{"compound": "zinc blende silicon carbide", "system": "O_C, 3C polytype, charge +1, spin 1/2, about Td symmetry, nucleus: Si with 4 C at 1.88 to 1.92 Å, 2.99 Å from the atom with the most spin, mean of 12 alike", "method": "DFT-HSE06", "remark": "the cell is far too small for this state", "net spin on the atom (in its Voronoi cell) [electrons]": 0.009, "net p spin on the atom (in its PAW sphere) [electrons]": 0.001, "net d spin on the atom (in its PAW sphere) [electrons]": 0.002}
{"compound": "Si (silicon)", "system": "Tl_Si, charge 0, spin 1/2, about C3v symmetry, nucleus: Si with 4 Si at 2.33 to 2.36 Å, 2.33 Å from the atom with the most spin, mean of 3 alike", "method": "DFT-HSE06", "remark": "probably depends on the cell's size", "net spin on the atom (in its Voronoi cell) [electrons]": 0.019, "net p spin on the atom (in its PAW sphere) [electrons]": 0.006, "net d spin on the atom (in its PAW sphere) [electrons]": 0.003}
{"compound": "monoclinic hafnium oxide", "space_group": "P2_1/c", "system": "Al_Hf-F_O, charge +1, spin 1/2, on the O site with 3 Hf at a mean 2.08 Å, about C1 symmetry, nucleus: Hf with 7 O at 2.02 to 2.28 Å, 2.12 Å from the atom with the most spin", "method": "DFT-HSE06", "remark": "a lower, rearranged state exists", "net spin on the atom (in its Voronoi cell) [electrons]": -0.015, "net s spin on the atom (in its PAW sphere) [electrons]": -0.001, "net p spin on the atom (in its PAW sphere) [electrons]": -0.001, "net d spin on the atom (in its PAW sphere) [electrons]": -0.014}
{"compound": "beta-Si3N4", "space_group": "P63/m", "system": "Hf on Si's site, charge -1, spin 1/2, about Cs symmetry, nucleus: Si with 4 N at 1.72 to 1.74 Å, 4.6 Å from the atom with the most spin", "method": "r2SCAN on HSE06 geometries", "net spin on the atom (in its Voronoi cell) [electrons]": 0.021}
{"compound": "zinc blende Si0.5Ge0.5", "system": "V_Ge-F_i, an ordered alloy, charge -2, spin 1/2, about Cs symmetry, nucleus: Ge with 3 Si at 2.39 to 2.45 Å, with the most spin, mean of 2 alike", "method": "DD-PBE0 on HSE06 geometries", "net spin on the atom (in its Voronoi cell) [electrons]": 0.189}
{"compound": "β-gallium oxide", "space_group": "C2/m", "system": "C_O-F_O, charge 0, spin 1/2, on the O site with 3 Ga at a mean 1.91 Å and the O site with 3 Ga at a mean 1.87 Å, about C1 symmetry, nucleus: F with 2 Ga at 1.89 to 2.14 Å, part of the defect, 2.99 Å from the atom with the most spin", "method": "DFT-HSE06", "remark": "this charge is never the stable one", "net spin on the atom (in its Voronoi cell) [electrons]": 0.005, "net p spin on the atom (in its PAW sphere) [electrons]": 0.002}
{"compound": "low quartz (silica)", "system": "Au_Si, charge +1, spin 1, about C1 symmetry, nucleus: Au with 4 O at 1.87 to 1.89 Å, part of the defect and with the most spin", "method": "PBEsol on HSE06 geometries", "net spin on the atom (in its Voronoi cell) [electrons]": 0.392}
{"compound": "GaN (gallium nitride)", "system": "V_N, charge 0, spin 1/2, about Cs symmetry, nucleus: Ga with 4 N at 1.94 to 1.95 Å, 5.57 Å from the atom with the most spin, mean of 4 alike", "method": "r2SCAN on HSE06 geometries", "net spin on the atom (in its Voronoi cell) [electrons]": 0.006}
{"compound": "AlN (aluminum nitride)", "system": "Ge_N, charge 0, spin 1/2, about C1 symmetry, nucleus: Al with 4 N at 1.87 to 1.90 Å, 4.83 Å from the atom with the most spin", "method": "DD-PBE0 on HSE06 geometries", "net spin on the atom (in its Voronoi cell) [electrons]": 0.006}
{"compound": "sinoite (disilicon dinitride oxide)", "system": "Cu_Si, charge 0, spin 3/2, about C1 symmetry, nucleus: Si with 1 O at 1.61 Å and 3 N at 1.71 to 1.77 Å, 3.16 Å from the atom with the most spin", "method": "r2SCAN on HSE06 geometries", "net spin on the atom (in its Voronoi cell) [electrons]": 0.003}
{"compound": "alpha-alumina", "system": "P_O, charge 0, spin 1/2, about C2 symmetry, nucleus: P with 4 Al at 2.12 to 2.24 Å, part of the defect and with the most spin", "method": "DFT-HSE06", "net spin on the atom (in its Voronoi cell) [electrons]": 0.636, "net s spin on the atom (in its PAW sphere) [electrons]": 0.012, "net p spin on the atom (in its PAW sphere) [electrons]": 0.399, "net d spin on the atom (in its PAW sphere) [electrons]": 0.004}
{"compound": "diamond (carbon)", "system": "F_C, charge -2, spin 1/2, about Cs symmetry, nucleus: C with 4 C at 1.53 to 1.55 Å, 3.7 Å from the atom with the most spin", "method": "r2SCAN on HSE06 geometries", "net spin on the atom (in its Voronoi cell) [electrons]": 0.005}
{"compound": "monoclinic InGaZnO4 (IGZO)", "space_group": "P2/m", "system": "Au_Ga, Ga and Zn ordered in rows, charge +1, spin 1/2, about Cs symmetry, nucleus: O with 1 Ga at 1.85 Å, 1 Au at 1.99 Å and 1 Zn at 2.04 Å, 3.42 Å from the atom with the most spin, mean of 2 alike", "method": "r2SCAN on HSE06 geometries", "net spin on the atom (in its Voronoi cell) [electrons]": 0.054}